Relaxed structures from a DFT study of C on O's site next to Si on Hf's site in HfO2 (P21/c)

They can include metastable forms and reference structures, such as a clean host or a free molecule. Learned potentials proposed many of the starting structures, and made any amorphous part.

A periodic cell (CHf47O95Si, charge -1, net moment 1 μB), relaxed in HSE06:
144
Lattice="-4.2489 10.3633 -5.2169 4.2489 10.3633 5.2169 11.0918 -5.1816 -5.2374" pbc="T T T"
O 5.974 6.629 -7.836
O 6.69 9.064 -7.74
O 6.479 3.719 -7.562
O 8.391 5.94 -7.354
O 8.493 0.903 -7.058
O 3.302 6.041 -7.015
O 8.491 11.243 -7.035
Hf 5.09 4.995 -6.758
Hf 5.098 10.146 -6.762
Hf 7.262 7.515 -6.394
Hf 7.283 2.361 -6.297
Hf 2.2 7.568 -6.314
O -1.124 8.608 -6.054
O 9.031 8.592 -6.102
O 8.961 -1.649 -6.027
O 3.873 3.498 -5.983
O 9.011 3.496 -6.042
O 3.911 8.65 -6.019
O 10.708 -3.726 -5.514
O 10.845 1.273 -5.352
O 10.85 6.434 -5.377
O 5.745 11.628 -5.35
O 5.73 1.253 -5.339
O 0.633 6.443 -5.331
O 5.737 6.437 -5.291
O 0.623 11.625 -5.331
O 10.884 11.678 -5.344
O 1.139 9.117 -5.098
O 6.235 9.09 -5.142
O 6.207 3.923 -5.042
O 8.104 6.786 -4.572
O 8.058 1.718 -4.41
O 2.934 6.903 -4.407
O -2.2 11.955 -4.447
O 2.933 12.09 -4.415
O 8.061 12.096 -4.433
Hf -0.401 7.948 -4.159
Hf 9.744 7.977 -4.187
Hf 9.784 -2.421 -4.138
Hf 4.647 2.813 -4.134
Hf 9.767 2.809 -4.137
Hf 4.659 7.988 -4.14
Hf -0.464 13.181 -4.127
Hf 4.654 13.183 -4.141
Hf 9.809 13.281 -4.073
Si -2.78 10.552 -3.756
Hf 6.888 0.208 -3.701
Hf 11.975 0.216 -3.716
Hf 1.77 5.388 -3.691
Hf 6.866 5.395 -3.698
Hf 11.993 5.404 -3.699
Hf 1.761 10.588 -3.698
Hf 6.883 10.6 -3.732
Hf 11.98 10.609 -3.72
Hf 6.854 15.785 -3.701
O -1.472 9.576 -3.475
O 8.598 -0.867 -3.411
O 3.458 4.286 -3.372
O 8.581 4.289 -3.401
O 8.56 9.448 -3.444
O 3.472 9.498 -3.416
O 3.459 14.681 -3.412
O 8.524 14.685 -3.399
O 10.401 6.517 -2.763
O 5.321 1.338 -2.728
O 10.431 1.349 -2.734
O 0.215 6.515 -2.726
O 5.296 6.514 -2.71
O 10.419 11.644 -2.749
O 0.187 11.711 -2.721
O 5.307 11.697 -2.748
O 5.271 16.896 -2.734
O 5.795 -1.326 -2.509
O 0.657 3.842 -2.502
O 5.774 3.854 -2.463
O 10.909 3.859 -2.502
O 0.675 9.03 -2.464
O 5.782 9.03 -2.516
O 10.891 9.026 -2.531
O 0.667 14.221 -2.496
O 5.758 14.214 -2.507
O 2.523 0.893 -1.844
O 7.624 0.876 -1.804
O 2.5 6.045 -1.794
O 7.636 6.093 -1.847
O 12.705 6.069 -1.83
O 2.498 11.243 -1.809
O 7.625 11.249 -1.846
O 2.488 16.439 -1.796
Hf 9.337 10.149 -1.557
Hf 4.225 -0.204 -1.542
Hf -0.912 4.964 -1.513
Hf 4.207 4.951 -1.496
Hf 9.34 4.973 -1.54
Hf -0.866 10.137 -1.5
Hf 4.224 10.154 -1.538
Hf 4.207 15.346 -1.537
Hf -0.893 15.351 -1.515
Hf 1.278 2.353 -1.114
Hf 6.445 2.374 -1.089
Hf 11.599 2.393 -1.076
Hf 1.336 7.551 -1.074
Hf 6.431 7.561 -1.095
Hf 11.548 7.578 -1.105
Hf 1.325 12.751 -1.093
Hf 6.452 12.751 -1.103
Hf 1.33 18.004 -1.064
O 3.012 3.453 -0.757
O 8.143 3.487 -0.798
O 13.323 3.486 -0.8
O 3.044 8.652 -0.802
O 8.139 8.661 -0.815
O 3.033 13.839 -0.811
O 4.869 6.438 -0.107
O 9.966 6.453 -0.138
O 4.873 11.632 -0.145
O 5.334 3.922 0.136
O 10.463 3.938 0.1
O 0.25 3.952 0.11
O 0.238 9.112 0.124
O 5.35 9.112 0.1
O 10.452 9.119 0.093
O 0.215 14.308 0.107
O 5.343 14.299 0.107
C 0.418 19.847 0.375
O 2.068 6.911 0.811
O 7.178 6.905 0.787
O 12.26 6.925 0.789
O 2.055 12.102 0.796
O 7.188 12.07 0.771
O 2.084 17.324 0.83
Hf 3.78 8.006 1.098
Hf 8.895 7.999 1.065
Hf 3.783 13.183 1.072
Hf 5.998 5.421 1.538
Hf 6.013 10.585 1.5
O 2.608 4.304 1.807
O 2.608 9.506 1.813
O 7.728 9.496 1.795
O 2.611 14.69 1.796
O 4.462 11.697 2.441
O 4.428 6.527 2.498
O 4.914 9.038 2.712
Hf 3.371 10.198 3.736

A periodic cell (CHf47O95Si, charge -1, net moment 1 μB), relaxed in HSE06:
144
Lattice="-4.2489 10.3633 -5.2169 4.2489 10.3633 5.2169 11.0918 -5.1816 -5.2374" pbc="T T T"
O 5.975 6.624 -7.84
O 6.691 9.058 -7.744
O 6.48 3.713 -7.565
O 8.392 5.935 -7.358
O 8.494 0.898 -7.062
O 3.304 6.036 -7.019
O 8.492 11.238 -7.039
Hf 5.091 4.99 -6.762
Hf 5.1 10.14 -6.766
Hf 7.263 7.51 -6.398
Hf 7.284 2.356 -6.301
Hf 2.201 7.563 -6.318
O -1.123 8.603 -6.058
O 9.032 8.587 -6.106
O 8.962 -1.654 -6.031
O 3.875 3.493 -5.987
O 9.013 3.49 -6.046
O 3.912 8.644 -6.023
O 10.709 -3.731 -5.518
O 10.846 1.268 -5.356
O 10.851 6.429 -5.38
O 5.746 11.623 -5.354
O 5.731 1.247 -5.343
O 0.634 6.438 -5.335
O 5.738 6.432 -5.294
O 0.624 11.62 -5.335
O 10.885 11.673 -5.348
O 1.14 9.111 -5.102
O 6.236 9.084 -5.145
O 6.208 3.918 -5.046
O 8.105 6.781 -4.575
O -2.199 11.95 -4.451
O 8.059 1.713 -4.414
O 2.935 6.897 -4.41
O 2.935 12.084 -4.419
O 8.062 12.09 -4.437
Hf -0.4 7.943 -4.163
Hf 9.745 7.972 -4.19
Hf 9.785 -2.426 -4.142
Hf 4.648 2.807 -4.138
Hf 9.768 2.803 -4.14
Hf 4.66 7.983 -4.144
Hf -0.463 13.176 -4.131
Hf 4.655 13.177 -4.145
Hf 9.81 13.275 -4.077
Si -2.779 10.547 -3.76
Hf 6.89 0.202 -3.705
Hf 11.976 0.21 -3.72
Hf 1.771 5.382 -3.695
Hf 6.867 5.389 -3.702
Hf 11.995 5.399 -3.703
Hf 1.762 10.583 -3.702
Hf 6.885 10.595 -3.736
Hf 11.982 10.603 -3.724
Hf 6.855 15.78 -3.705
O -1.471 9.57 -3.478
O 8.6 -0.872 -3.415
O 3.459 4.28 -3.376
O 8.582 4.283 -3.405
O 8.561 9.442 -3.448
O 3.473 9.493 -3.42
O 3.46 14.676 -3.416
O 8.525 14.68 -3.403
O 10.402 6.512 -2.767
O 10.42 11.639 -2.753
O 5.309 11.692 -2.752
O 5.322 1.332 -2.732
O 10.433 1.344 -2.738
O 0.216 6.509 -2.729
O 5.298 6.509 -2.714
O 0.188 11.705 -2.724
O 5.272 16.89 -2.738
O 5.797 -1.332 -2.513
O 0.658 3.837 -2.506
O 5.775 3.848 -2.467
O 10.91 3.853 -2.506
O 0.676 9.025 -2.468
O 5.783 9.024 -2.519
O 10.892 9.021 -2.535
O 0.668 14.215 -2.499
O 5.759 14.208 -2.511
O 7.637 6.088 -1.851
O 2.524 0.888 -1.848
O 7.625 0.871 -1.808
O 2.501 6.04 -1.798
O 12.706 6.063 -1.834
O 2.499 11.238 -1.813
O 7.626 11.243 -1.849
O 2.49 16.434 -1.8
Hf 9.338 10.144 -1.56
Hf 4.226 -0.209 -1.545
Hf 4.208 4.946 -1.5
Hf -0.911 4.959 -1.517
Hf 9.341 4.968 -1.544
Hf -0.865 10.132 -1.504
Hf 4.225 10.149 -1.542
Hf -0.892 15.346 -1.519
Hf 4.208 15.341 -1.541
Hf 1.279 2.347 -1.117
Hf 6.446 2.369 -1.093
Hf 11.6 2.388 -1.08
Hf 1.338 7.545 -1.078
Hf 6.432 7.556 -1.099
Hf 11.549 7.572 -1.109
Hf 1.326 12.746 -1.097
Hf 6.453 12.745 -1.107
Hf 1.331 17.999 -1.068
O 3.014 3.447 -0.761
O 8.144 3.482 -0.802
O 13.324 3.481 -0.804
O 3.045 8.647 -0.806
O 8.14 8.656 -0.819
O 3.034 13.833 -0.815
O 4.87 6.432 -0.111
O 9.967 6.447 -0.142
O 4.875 11.626 -0.148
O 0.251 3.947 0.106
O 5.335 3.916 0.132
O 10.464 3.933 0.096
O 0.239 9.106 0.12
O 5.351 9.106 0.096
O 10.453 9.114 0.089
O 0.216 14.303 0.103
O 5.345 14.293 0.103
C 0.419 19.843 0.371
O 2.07 6.905 0.807
O 7.179 6.9 0.783
O 12.261 6.92 0.785
O 2.057 12.096 0.792
O 7.189 12.065 0.767
O 2.085 17.319 0.826
Hf 3.781 8.001 1.095
Hf 8.896 7.993 1.062
Hf 3.784 13.177 1.068
Hf 5.999 5.415 1.534
Hf 6.014 10.579 1.496
O 2.609 4.299 1.803
O 2.609 9.5 1.809
O 7.729 9.491 1.791
O 2.612 14.685 1.792
O 4.464 11.692 2.437
O 4.429 6.522 2.495
O 4.915 9.033 2.708
Hf 3.372 10.192 3.732
